Computed values

DFT (LDA) predicts that V2CrMo (P4/mmm) has an electronic density of states near the Fermi level (within about 0.2 eV) of 0.847 states/eV per atom and a mean magnitude of the group velocity on the Fermi surface of 5.116 10⁵ m/s. DFT-HSE06 gives Sr$_2$Ca$_4$SeTe$_5$ (C2/m) (-2% uniaxial strain along [010]) a computed direct gap E$_g$,dir of 3.045 eV, a hole effective mass (harmonic mean over directions) of 0.367 m_0, a strain energy of 2.421 meV/atom and a σ (uniaxial, tension positive) of -1.146 GPa. SevenNet-l3i5 (machine-learned potential) gives MgIn$_2$SiSe$_6$ (R$\bar{3}$) a lowest ω$_{opt}$(Γ) (< 0 if imaginary) of 62.81 1/cm. PET-OMat-S (machine-learned potential) predicts that Mn$_7$In$_2$O$_6$ (C2/m) has an atomic volume of 15.5 Å^3/atom. optB88-vdW predicts that NbW3S7Se (P3m1) (-1.5% biaxial strain in the (0001) plane) has an electronic density of states near the Fermi level (within about 0.4 eV) of 0.216 states/eV per atom. DFT-HSE06 predicts that AgCuInGaSe$_4$ (I$\bar{4}$) (+2% biaxial strain in the (100) plane) has an atomic volume of 25.3 Å^3/atom. r²SCAN+rVV10 predicts that Co$_2$Se (Cmcm) (remark: doubtful: it includes the strain energy of another functional's geometry) has an enthalpy of formation of -0.08 eV/atom. DFT-PBEsol gives ordered Rb$_{0.5}$K$_{2.5}$As (P3m1) (remark: without LO-TO splitting) a maximum zone-center phonon frequency (no LO-TO splitting) of 137 1/cm. DFT-PBEsol predicts that K$_2$HgCl$_4$ (C2/m) has a polycrystalline shear modulus in the Voigt-Reuss-Hill approximation of 8.38 GPa, an isotropic Young's modulus in the Voigt–Reuss–Hill (VRH) scheme of 21.96 GPa, an isotropic Poisson ratio (VRH) of 0.310, a speed of sound (longitudinal, polycrystalline) of 2.952 km/s and a polycrystalline shear wave velocity of 1.548 km/s. DFT-PBEsol predicts that ordered In$_{0.4}$Al$_{0.6}$P (R3m) (+1% biaxial strain in the (0001) plane) has a (0001) out-of-plane strain of -0.566 %. rVV10 gives AgPbOBr (P4/nmm) an atomic volume of 26.9 Å^3/atom. DFT-r2SCAN predicts that ScAgCu4 (F-43m) has a lowest ω$_{opt}$(Γ) (< 0 if imaginary) of 109.9 1/cm. PBEsol+DMFT gives Ti3S3Se2Te (P3m1) (on the lattice of Hf3S3Se2Te) a largest local d moment surviving at long times in the paramagnet of 0.000 μB and a largest instantaneous d-electron local moment of 1.486 μB. DFT-PBEsol gives SrFeCr2O8 (P-3m1) (+2% uniaxial strain along [11-20], other dimensions held) an electronic density of states near the Fermi level (within about 0.4 eV) of 0.262 states/eV per atom, a spin polarization near E$_F$ of -97.89 %, a largest atomic spin magnetic moment of 3.438 μB, a strain energy of 2.328 meV/atom and a σ (uniaxial, tension positive) of 2.579 GPa. MEAM (force field) predicts that V$_4$Pd (Fmmm) has an incompressibility of 170 GPa. PET-OMat-S (machine-learned potential) predicts that ZnAl$_2$SnN$_4$ (P1) has a polycrystalline shear wave velocity of 4.130 km/s and a Debye temperature from elastic constants of 594.4 K. CAM-B3LYP gives LiTaS$_3$ (Pnma) a computed direct gap E$_g$,dir of 4.118 eV. r²SCAN+D3(BJ) gives LuCuHgAs2 (P3m1) (remark: doubtful: it includes the strain energy of another functional's geometry) an enthalpy of formation of -0.55 eV/atom. DFT (LDA) gives Cd$_5$HgS$_3$Te$_3$ (Cm) (remark: doubtful: it includes the strain energy of another functional's geometry) an enthalpy of formation of -0.41 eV/atom. DFT-HSE06 gives Ba$_3$Sn$_2$O$_7$ (Cmmm) (-1.6% biaxial strain in the (100) plane) a longest Ba–neighbour distance in the first coordination sphere of 2.932 angstrom. RS-DDH gives Ca$_5$Bi$_2$O$_2$ (P4/mmm) (+1.2% biaxial strain in the (001) plane) a computed E$_g$ of 1.33 eV. DFT-HSE06 gives Li$_2$PbGeS$_3$Se (Cm) (Cm order with 50% unlike pairs) an a-axis lattice constant of 8.034 angstrom, a cell parameter along the b axis of 9.229 angstrom, a length of lattice vector c of 6.127 angstrom, a mass per unit volume of 4.482 g/cm3 and a ⟨d$_{NN}$⟩ of 2.369 angstrom. SevenNet-l3i5 (machine-learned potential) predicts that CoPdAu$_2$Sn$_4$ (C2/m) (-0.8% biaxial strain in the (100) plane) has a strain energy of 1.101 meV/atom and a mean in-plane normal stress in the tension-positive convention of -1.028 GPa. DFT-r2SCAN gives MoTiCSi (R3m) (at 1.5 GPa) an atomic volume of 12.9 Å^3/atom.